Relaxed structures from a DFT study of these cases:
- an O vacancy with added N near the interface of Al2O3 on Ge(001)
- an O vacancy near the interface of Al2O3 on Ge(001)

They can include metastable forms and reference structures, such as a clean host or a free molecule. Learned potentials proposed many of the starting structures, and made any amorphous part.

A periodic cell (Al52Ge96H4NO89, charge -1), relaxed in r2SCAN:
242
Lattice="11.3521 0 0 0 11.3521 0 0.9681 0.4424 29.8057" pbc="T T T"
O 8.518 8.752 0.083
Ge 5.009 10.584 0.423
Ge 2.054 1.955 0.521
Ge 4.394 4.23 0.485
Ge 7.479 1.427 0.691
Ge 10.583 4.892 0.728
Ge 1.07 6.547 0.813
Ge 7.453 7.453 0.832
Ge 9.874 9.71 0.879
Ge 3.347 0.331 1.9
Ge 5.973 2.944 1.919
Ge 0.286 3.043 1.909
Ge 3.071 5.746 1.956
Ge 5.82 8.809 1.973
Ge 8.84 5.867 2.104
Ge 0.234 8.479 2.079
Ge 8.77 0.071 2.192
Ge 1.741 10.141 3.225
Ge 4.453 7.271 3.333
Ge 10.271 1.573 3.386
Ge 7.326 4.428 3.372
Ge 4.627 1.613 3.504
Ge 1.746 4.318 3.461
Ge 7.322 10.014 3.539
Ge 10.176 7.245 3.627
Ge 0.348 0.16 4.782
Ge 8.786 2.994 4.782
Ge 5.92 5.875 4.783
Ge 3.071 8.703 4.765
Ge 5.971 0.147 4.91
Ge 3.149 2.965 4.906
Ge 0.304 5.762 4.872
Ge 8.758 8.666 4.975
Ge 1.682 7.267 6.239
Ge 4.503 10.078 6.245
Ge 1.716 1.549 6.291
Ge 7.399 1.588 6.274
Ge 10.199 4.382 6.254
Ge 4.542 4.451 6.258
Ge 7.327 7.225 6.308
Ge 10.232 10.134 6.256
Ge 3.124 0.132 7.694
Ge 8.815 0.184 7.697
Ge 0.261 2.982 7.677
Ge 5.959 3.015 7.67
Ge 8.789 5.806 7.674
Ge 3.112 5.86 7.668
Ge 0.26 8.676 7.667
Ge 5.917 8.682 7.684
Ge 4.538 1.578 9.101
Ge 10.216 1.591 9.124
Ge 1.68 4.43 9.091
Ge 7.388 4.403 9.095
Ge 4.513 7.271 9.097
Ge 10.187 7.252 9.099
Ge 1.685 10.085 9.081
Ge 7.355 10.107 9.099
Ge 11.65 0.166 10.492
Ge 3.066 2.966 10.507
Ge 8.783 2.995 10.532
Ge 5.965 5.851 10.454
Ge 11.631 5.865 10.538
Ge 3.081 8.678 10.497
Ge 8.762 8.671 10.518
Ge 5.967 0.191 10.555
Ge 4.528 4.434 11.807
Ge 10.226 4.399 11.929
Ge 7.323 7.247 11.94
Ge 4.463 10.108 11.904
Ge 10.21 10.132 11.872
Ge 1.656 1.546 12
Ge 7.395 1.607 12.006
Ge 1.679 7.333 11.982
Ge 3.142 5.821 13.242
Ge 5.887 3.082 13.3
Ge 8.79 5.816 13.307
Ge 5.847 8.685 13.309
Ge 11.553 2.943 13.421
Ge 11.605 8.827 13.388
Ge 3.073 11.458 13.433
Ge 8.913 11.535 13.369
Ge 1.827 4.331 14.639
Ge 7.339 10.117 14.59
Ge 4.554 1.565 14.711
Ge 10.181 7.325 14.673
Ge 7.452 4.326 14.75
Ge 4.452 7.223 14.764
Ge 10.142 1.637 15.04
Ge 1.565 10.222 15.047
Ge 11.767 5.89 15.805
Ge 6.373 0.529 15.898
Ge 6.27 6.07 15.982
Ge 8.577 8.624 16.019
Ge 3.096 2.853 16.184
Ge 2.753 8.377 16.174
Ge 7.987 2.375 16.266
O 7.449 7.312 16.629
Ge 0.554 0.717 16.652
O 1.52 7.037 16.81
H 11.021 5.228 16.981
N 1.731 2.065 17.187
H 5.932 11.543 17.312
O 6.717 3.211 17.397
O 3.984 3.767 17.357
O 9.146 9.489 17.405
O 3.613 9.123 17.474
O 5.894 5.863 17.737
O 8.813 1.917 17.875
O 6.531 9.197 18.219
O 11.239 11.52 18.299
Al 5.405 4.214 18.365
Al 6.631 7.36 18.522
Al 0.944 6.768 18.572
Al 1.516 3.146 18.691
O 1.692 5.046 18.714
Al 4.829 9.216 18.672
Al 7.3 2.436 18.955
O 1.071 8.461 18.958
Al 8.338 9.371 18.999
Al 10.06 1.566 19.193
O 5.975 1.367 19.261
O 11.164 3.036 19.271
O 10.762 6.19 19.383
O 8.146 7.561 19.384
Al 11.547 9.908 19.401
O 5.086 7.708 19.545
O 6.724 3.941 19.754
O 4.437 4.717 19.794
O 10.001 9.162 19.891
O 4.5 10.455 19.895
O 7.751 10.709 20.057
O 8.519 2.021 20.226
O 2.474 2.979 20.171
Al 2.753 4.9 20.206
Al 6.068 11.342 20.214
Al 11.028 4.593 20.299
Al 9.769 7.421 20.344
O 10.308 0.414 20.655
O 1.397 10.689 20.657
O 2.946 6.602 20.953
Al 5.662 4.376 21.132
Al 3.136 10.486 21.059
O 1.157 4.92 21.245
Al 4.535 7.48 21.214
O 9.74 4.333 21.366
Al 8.607 11.63 21.395
Al 8.499 3.197 21.592
Al 11.688 0.363 21.719
O 5.655 6.111 21.675
O 11.206 7.319 21.74
Al 2.721 2.414 21.846
O 8.758 7.087 21.848
Al 1.444 6.545 21.915
O 3.453 0.651 22.008
O 4.51 3.289 22.041
O 3.531 8.99 21.975
O 6.277 11.526 21.995
O 6.228 8.511 22.118
O 0.967 1.865 22.326
Al 7.06 6.978 22.286
O 7.151 4.089 22.356
O 8.765 1.665 22.548
O 8.51 10.317 22.714
Al 4.913 0.603 23.055
Al 10.046 7.05 23.051
Al 6.768 9.857 23.117
O 11.312 10.823 23.199
O 2.556 3.224 23.509
O 1.802 6.593 23.576
Al 3.877 9.056 23.736
Al 4.276 3.448 23.798
O 7.381 6.393 23.947
O 5.121 10.377 23.868
Al 9.775 10.204 24.002
Al 0.89 2.656 24.055
Al 7.094 4.528 24.091
O 10.028 8.411 24.19
O 4.83 1.825 24.312
Al 8.857 1.801 24.261
O 10.403 5.769 24.262
O 10.296 2.839 24.445
O 4.45 7.596 24.396
O 5.288 4.746 24.529
O 7.377 2.71 24.613
O 2.607 9.983 24.645
Al 1.066 10.871 24.604
Al 0.805 5.884 24.717
O 7.145 9.084 24.842
O 9.042 11.547 25.007
O 1.322 1.2 25.071
O 0.863 4.201 25.197
Al 9.949 4.364 25.387
Al 4.906 6.319 25.429
Al 7.652 7.422 25.367
O 11.221 10.028 25.613
O 8.164 4.681 25.668
Al 10.729 8.209 25.947
Al 5.185 1.456 26.05
O 12.052 6.955 26.13
O 6.585 11.707 26.184
Al 6.436 9.948 26.275
Al 7.316 3.217 26.353
O 9.049 7.606 26.417
Al 3.271 10.116 26.365
O 3.735 0.553 26.459
O 6.347 6.852 26.471
O 2.771 3.068 26.664
O 3.778 5.857 26.719
Al 8.403 11.661 26.745
Al 2.132 1.413 26.767
O 5.658 2.963 26.834
O 8.497 2.12 26.986
Al 0.915 3.811 26.971
O 2.775 8.485 26.972
O 4.899 9.576 26.974
O 10.451 4.021 27.058
O 1.706 10.939 27.233
Al 2.162 6.808 27.27
O 7.928 9.939 27.331
O 11.948 2.14 27.512
Al 11.272 10.533 27.452
Al 3.48 4.321 27.607
O 9.997 11.713 27.588
O 10.724 8.86 27.674
Al 10.149 2.249 27.785
O 1.787 5.062 27.871
Al 8.988 8.638 27.947
Al 6.402 6.801 28.277
Al 3.895 8.593 28.441
O 6.247 5.168 28.879
O 8.006 7.44 28.906
H 5.539 10.548 28.871
O 2.626 1.334 28.996
O 2.557 7.305 28.977
Al 2.147 11.013 29.001
O 5.26 7.765 29.079
H 10.968 5.071 29.159
O 11.782 10.769 29.311
O 3.959 3.759 29.368
O 9.643 2.579 29.461
O 3.309 9.895 29.469
O 7.316 0.752 29.674

A periodic cell (Al52Ge96H4NO89, charge -1), relaxed in r2SCAN:
242
Lattice="11.3521 0 0 0 11.3521 0 0.9681 0.4424 29.8057" pbc="T T T"
O 8.52 8.753 0.08
Ge 5.019 10.578 0.423
Ge 2.062 1.961 0.524
Ge 4.397 4.235 0.48
Ge 7.481 1.427 0.687
Ge 10.595 4.886 0.733
Ge 1.077 6.547 0.81
Ge 7.461 7.451 0.831
Ge 9.878 9.713 0.874
Ge 3.358 0.326 1.894
Ge 5.979 2.943 1.915
Ge 0.3 3.042 1.919
Ge 3.08 5.748 1.954
Ge 5.833 8.807 1.978
Ge 8.851 5.863 2.103
Ge 0.242 8.479 2.072
Ge 8.777 0.072 2.189
Ge 1.757 10.131 3.221
Ge 4.469 7.263 3.335
Ge 10.286 1.563 3.39
Ge 7.341 4.418 3.37
Ge 4.642 1.604 3.501
Ge 1.764 4.315 3.465
Ge 7.339 10.01 3.541
Ge 10.192 7.239 3.624
Ge 0.367 0.145 4.78
Ge 8.804 2.985 4.785
Ge 5.938 5.863 4.783
Ge 3.086 8.693 4.766
Ge 5.988 0.14 4.912
Ge 3.168 2.955 4.906
Ge 0.321 5.756 4.874
Ge 8.775 8.657 4.975
Ge 1.702 7.254 6.244
Ge 4.522 10.064 6.245
Ge 1.739 1.532 6.288
Ge 7.421 1.575 6.279
Ge 4.564 4.437 6.259
Ge 10.221 4.37 6.258
Ge 7.348 7.21 6.306
Ge 10.257 10.117 6.256
Ge 3.145 0.116 7.696
Ge 8.847 0.168 7.696
Ge 0.287 2.963 7.675
Ge 5.981 3.001 7.675
Ge 3.134 5.843 7.67
Ge 8.81 5.793 7.677
Ge 0.279 8.657 7.675
Ge 5.94 8.666 7.681
Ge 4.563 1.558 9.104
Ge 10.249 1.571 9.128
Ge 1.709 4.404 9.091
Ge 7.416 4.383 9.101
Ge 10.211 7.228 9.112
Ge 4.539 7.252 9.096
Ge 1.706 10.067 9.085
Ge 7.39 10.084 9.091
Ge 6.012 0.171 10.539
Ge 3.092 2.942 10.517
Ge 8.817 2.973 10.536
Ge 5.993 5.833 10.457
Ge 11.651 5.82 10.54
Ge 3.104 8.655 10.494
Ge 8.787 8.655 10.529
Ge 11.682 11.501 10.506
Ge 4.564 4.409 11.812
Ge 4.51 10.091 11.871
Ge 10.23 10.121 11.884
Ge 1.685 1.531 12.024
Ge 7.442 1.573 12.006
Ge 10.262 4.348 11.959
Ge 7.35 7.221 11.952
Ge 1.7 7.288 11.962
Ge 3.161 5.783 13.238
Ge 5.944 3.054 13.293
Ge 8.827 5.785 13.319
Ge 5.866 8.673 13.301
Ge 11.633 8.78 13.352
Ge 3.152 11.441 13.404
Ge 8.949 11.525 13.41
Ge 11.554 2.878 13.488
Ge 1.858 4.292 14.649
Ge 7.358 10.094 14.593
Ge 4.658 1.532 14.715
Ge 4.466 7.203 14.743
Ge 10.209 7.3 14.675
Ge 7.466 4.315 14.773
Ge 1.623 10.18 14.928
Ge 10.166 1.554 15.17
Ge 11.788 5.861 15.807
Ge 6.454 0.512 15.955
Ge 6.261 6.051 15.974
Ge 8.566 8.574 16.012
Ge 3.103 2.73 16.148
Ge 2.76 8.363 16.138
Ge 7.993 2.449 16.353
Ge 0.663 0.494 16.618
O 7.46 7.245 16.652
O 1.484 7.061 16.818
H 11.044 5.182 16.973
N 1.806 1.865 17.115
H 5.936 11.513 17.338
O 6.42 3.144 17.364
O 9.092 9.48 17.379
O 3.571 9.109 17.462
O 3.64 3.608 17.614
O 5.788 5.85 17.71
O 8.722 2.303 18.061
O 11.648 10.944 18.063
O 6.469 9.151 18.191
Al 5.243 4.219 18.368
Al 6.594 7.343 18.527
Al 1.814 3.093 18.562
Al 0.976 6.74 18.576
Al 4.774 9.172 18.675
O 1.668 5.077 18.805
Al 7.051 2.408 18.955
O 11.389 3.05 19.028
Al 8.34 9.36 18.982
O 5.776 1.274 19.208
O 1.255 8.299 19.206
O 10.732 6.195 19.331
O 8.124 7.563 19.39
Al 11.681 9.759 19.363
Al 9.857 2.211 19.543
O 5.051 7.673 19.567
O 6.61 3.941 19.735
O 4.367 4.778 19.819
O 10.046 9.149 19.841
O 4.448 10.388 19.918
Al 11.181 4.568 20.042
O 7.696 10.641 20.048
O 2.491 3.008 20.223
Al 6.015 11.288 20.203
O 8.094 1.872 20.341
Al 2.699 4.909 20.305
Al 9.77 7.421 20.321
O 10.247 0.685 20.567
O 9.737 3.744 20.698
O 1.347 10.683 20.69
Al 5.607 4.42 21.121
O 2.945 6.558 21.078
Al 3.085 10.468 21.073
Al 4.508 7.478 21.245
O 1.047 4.952 21.288
Al 8.535 11.659 21.341
Al 11.613 0.426 21.644
Al 8.369 3.116 21.592
O 5.637 6.117 21.703
O 11.157 7.369 21.724
O 8.762 6.963 21.819
Al 2.715 2.385 21.862
Al 1.386 6.599 21.917
O 3.435 0.643 22.014
O 3.505 8.981 21.995
O 6.248 11.511 21.987
O 4.564 3.285 22.059
O 6.238 8.506 22.117
O 0.957 1.881 22.323
Al 7.059 6.969 22.281
O 7.241 4.205 22.352
O 8.78 1.669 22.572
O 8.489 10.335 22.679
Al 4.894 0.596 23.055
Al 10.027 7.095 23.052
Al 6.75 9.868 23.103
O 11.258 10.879 23.155
O 2.568 3.241 23.495
O 1.712 6.696 23.584
Al 3.846 9.059 23.748
Al 4.289 3.453 23.803
O 5.1 10.374 23.871
Al 0.889 2.682 24.04
O 7.38 6.433 23.958
Al 9.744 10.243 23.97
Al 7.101 4.576 24.105
O 10.372 5.779 24.235
O 9.99 8.447 24.18
O 4.822 1.823 24.312
Al 8.851 1.827 24.278
O 10.282 2.882 24.434
O 4.427 7.598 24.397
O 5.294 4.764 24.53
O 7.363 2.75 24.593
O 2.577 10.006 24.635
Al 1.037 10.902 24.551
Al 12.123 5.914 24.719
O 7.132 9.116 24.84
O 9.018 11.564 25.003
O 1.308 1.222 25.051
O 0.865 4.228 25.18
Al 9.928 4.391 25.393
Al 4.899 6.335 25.436
Al 7.639 7.464 25.371
O 11.214 10.057 25.588
O 8.149 4.706 25.683
Al 10.715 8.247 25.94
Al 5.166 1.467 26.053
O 12.014 6.968 26.141
O 6.569 11.727 26.189
Al 7.295 3.236 26.345
Al 6.414 9.969 26.273
O 9.04 7.632 26.414
Al 3.239 10.133 26.357
O 3.716 0.568 26.453
O 6.338 6.878 26.472
Al 2.116 1.428 26.749
O 2.76 3.082 26.654
O 3.77 5.869 26.719
Al 8.386 11.674 26.742
O 5.641 2.978 26.829
O 8.493 2.141 26.951
Al 0.909 3.827 26.956
O 2.752 8.497 26.962
O 4.873 9.593 26.963
O 10.447 4.044 27.051
O 1.691 10.961 27.228
Al 2.143 6.821 27.267
O 7.908 9.955 27.331
Al 11.262 10.562 27.436
O 11.935 2.155 27.492
Al 3.47 4.332 27.606
O 9.981 11.734 27.58
O 10.71 8.896 27.66
Al 10.137 2.267 27.773
O 1.777 5.074 27.864
Al 8.979 8.66 27.948
Al 6.396 6.818 28.278
Al 3.882 8.608 28.43
O 6.246 5.182 28.874
O 8.001 7.452 28.903
H 5.544 10.536 28.875
O 2.611 1.354 28.997
O 2.55 7.315 28.971
Al 2.135 11.034 28.996
O 5.248 7.783 29.07
H 10.981 5.056 29.166
O 11.77 10.789 29.305
O 9.626 2.593 29.445
O 3.958 3.769 29.363
O 3.295 9.91 29.456
O 7.323 0.748 29.666

A periodic cell (Al52Ge96H4NO89, net moment 1 μB), relaxed in r2SCAN:
242
Lattice="11.3521 0 0 0 11.3521 0 0.9681 0.4424 29.8057" pbc="T T T"
O 8.52 8.751 0.088
Ge 5.012 10.582 0.414
Ge 2.058 1.953 0.516
Ge 4.397 4.228 0.482
Ge 7.483 1.425 0.687
Ge 10.585 4.887 0.719
Ge 1.071 6.543 0.809
Ge 7.457 7.449 0.831
Ge 9.877 9.709 0.877
Ge 3.352 0.328 1.893
Ge 5.977 2.941 1.915
Ge 0.29 3.042 1.901
Ge 3.074 5.745 1.95
Ge 5.821 8.807 1.966
Ge 8.845 5.863 2.099
Ge 0.239 8.477 2.074
Ge 8.772 0.069 2.19
Ge 1.747 10.138 3.215
Ge 4.457 7.269 3.323
Ge 10.276 1.571 3.378
Ge 7.333 4.425 3.365
Ge 4.631 1.61 3.497
Ge 1.749 4.316 3.453
Ge 7.323 10.012 3.532
Ge 10.181 7.243 3.62
Ge 0.354 0.158 4.771
Ge 8.794 2.993 4.776
Ge 5.926 5.874 4.773
Ge 3.076 8.701 4.755
Ge 5.975 0.145 4.904
Ge 3.154 2.964 4.898
Ge 0.309 5.759 4.865
Ge 8.762 8.665 4.967
Ge 4.55 4.45 6.246
Ge 10.207 4.38 6.248
Ge 1.689 7.265 6.227
Ge 4.507 10.074 6.236
Ge 10.239 10.133 6.243
Ge 1.722 1.546 6.28
Ge 7.406 1.586 6.262
Ge 7.333 7.222 6.297
Ge 3.129 0.13 7.684
Ge 8.822 0.181 7.686
Ge 0.272 2.98 7.67
Ge 5.967 3.013 7.658
Ge 8.796 5.806 7.666
Ge 3.122 5.86 7.657
Ge 0.268 8.675 7.654
Ge 5.923 8.677 7.675
Ge 4.548 1.574 9.085
Ge 10.222 1.59 9.111
Ge 1.696 4.429 9.078
Ge 7.395 4.401 9.083
Ge 4.521 7.268 9.088
Ge 10.197 7.254 9.085
Ge 1.692 10.081 9.069
Ge 7.361 10.103 9.085
Ge 5.968 0.181 10.54
Ge 11.657 0.166 10.483
Ge 3.091 2.971 10.498
Ge 8.791 2.994 10.522
Ge 5.975 5.848 10.45
Ge 11.645 5.866 10.519
Ge 3.089 8.677 10.492
Ge 8.771 8.674 10.509
Ge 4.547 4.435 11.814
Ge 10.238 4.404 11.905
Ge 7.33 7.249 11.927
Ge 4.472 10.102 11.899
Ge 10.223 10.131 11.864
Ge 1.678 1.543 11.973
Ge 7.395 1.6 11.982
Ge 1.69 7.325 11.967
Ge 3.152 5.82 13.246
Ge 5.903 3.063 13.309
Ge 8.818 5.825 13.298
Ge 5.856 8.679 13.312
Ge 11.579 2.955 13.394
Ge 11.608 8.816 13.377
Ge 3.082 11.464 13.428
Ge 8.899 11.528 13.358
Ge 1.831 4.337 14.639
Ge 7.347 10.105 14.597
Ge 4.555 1.56 14.722
Ge 7.483 4.328 14.724
Ge 10.197 7.327 14.681
Ge 4.467 7.216 14.76
Ge 10.177 1.625 14.977
Ge 1.568 10.216 15.013
Ge 11.777 5.891 15.816
Ge 6.342 0.48 15.919
Ge 6.303 6.065 16.002
Ge 8.594 8.626 16.03
Ge 3.099 2.869 16.184
Ge 2.755 8.373 16.195
Ge 7.933 2.339 16.31
O 7.47 7.311 16.63
Ge 0.574 0.727 16.688
O 1.528 7.038 16.82
H 11.027 5.226 16.988
N 1.733 2.082 17.195
O 4.001 3.789 17.338
H 5.907 11.53 17.342
O 6.723 3.22 17.394
O 9.149 9.503 17.411
O 3.613 9.138 17.479
O 5.905 5.872 17.746
O 8.813 1.903 17.868
O 6.53 9.196 18.219
O 11.241 11.535 18.307
Al 5.39 4.233 18.381
Al 0.947 6.772 18.591
Al 6.627 7.369 18.551
Al 1.509 3.161 18.71
O 1.694 5.052 18.717
Al 4.83 9.224 18.684
Al 7.295 2.451 18.975
O 1.074 8.47 18.954
Al 8.343 9.377 19.008
O 5.982 1.366 19.246
Al 10.054 1.579 19.215
O 11.156 3.048 19.275
O 10.762 6.196 19.389
O 8.15 7.57 19.391
Al 11.551 9.909 19.42
O 5.081 7.714 19.553
O 6.7 3.953 19.741
O 4.425 4.73 19.801
O 10.004 9.167 19.897
O 4.501 10.466 19.899
O 7.753 10.719 20.059
O 8.527 2.06 20.222
O 2.473 2.985 20.178
Al 2.746 4.91 20.222
Al 6.068 11.352 20.222
Al 11.023 4.604 20.315
Al 9.771 7.427 20.358
O 10.3 0.418 20.66
O 1.395 10.697 20.662
O 2.94 6.615 20.958
Al 5.657 4.382 21.142
Al 3.136 10.495 21.068
O 1.156 4.93 21.25
Al 4.533 7.489 21.229
O 9.745 4.344 21.39
Al 8.601 11.612 21.419
Al 8.515 3.199 21.619
Al 11.682 0.369 21.728
O 5.654 6.117 21.676
O 11.202 7.324 21.744
Al 2.72 2.417 21.855
Al 1.442 6.556 21.926
O 8.756 7.09 21.853
O 3.458 0.657 22.011
O 4.506 3.296 22.044
O 3.531 8.997 21.978
O 6.287 11.543 21.996
O 6.228 8.515 22.118
O 0.964 1.871 22.326
Al 7.059 6.981 22.294
O 7.15 4.09 22.353
O 8.768 1.659 22.552
O 8.509 10.307 22.727
Al 4.92 0.61 23.059
Al 10.042 7.049 23.06
Al 6.769 9.848 23.136
O 11.309 10.824 23.202
O 2.554 3.227 23.512
O 1.801 6.598 23.585
Al 3.876 9.06 23.742
Al 4.273 3.451 23.805
O 5.123 10.381 23.866
O 7.383 6.394 23.95
Al 9.78 10.201 24.02
Al 0.888 2.66 24.062
Al 7.093 4.529 24.095
O 10.027 8.408 24.197
O 4.829 1.829 24.316
Al 8.856 1.8 24.27
O 10.403 5.768 24.266
O 10.293 2.841 24.447
O 4.455 7.597 24.387
O 5.289 4.75 24.528
O 7.376 2.713 24.614
O 2.607 9.984 24.648
Al 1.066 10.872 24.608
Al 0.804 5.884 24.725
O 7.142 9.082 24.852
O 9.037 11.547 25.014
O 1.32 1.201 25.071
O 0.863 4.201 25.201
Al 9.948 4.365 25.394
Al 4.906 6.323 25.428
Al 7.653 7.42 25.374
O 11.214 10.03 25.612
O 8.162 4.683 25.672
Al 10.73 8.206 25.955
Al 5.181 1.459 26.056
O 12.052 6.953 26.138
O 6.582 11.71 26.19
Al 6.437 9.95 26.285
Al 7.312 3.221 26.357
O 9.049 7.605 26.424
Al 3.27 10.116 26.369
O 3.734 0.552 26.46
O 6.345 6.854 26.474
O 2.773 3.065 26.66
O 3.781 5.856 26.716
Al 2.132 1.413 26.767
O 5.651 2.971 26.836
Al 8.4 11.665 26.753
O 8.495 2.124 26.989
Al 0.919 3.811 26.975
O 2.779 8.482 26.972
O 4.899 9.577 26.981
O 10.453 4.023 27.064
O 1.704 10.937 27.232
Al 2.167 6.804 27.271
O 7.928 9.942 27.339
O 11.951 2.141 27.515
Al 11.269 10.537 27.453
Al 3.491 4.315 27.6
O 9.995 11.717 27.593
O 10.724 8.863 27.677
Al 10.15 2.252 27.786
O 1.797 5.058 27.875
Al 8.989 8.639 27.95
Al 6.403 6.802 28.279
Al 3.898 8.592 28.444
O 6.25 5.167 28.878
O 8.008 7.439 28.909
H 5.54 10.55 28.861
O 2.63 1.332 28.993
O 2.559 7.305 28.977
Al 2.148 11.012 28.999
O 5.261 7.765 29.087
H 10.964 5.064 29.152
O 11.782 10.773 29.313
O 3.966 3.754 29.368
O 9.647 2.584 29.465
O 3.309 9.894 29.473
O 7.319 0.751 29.671
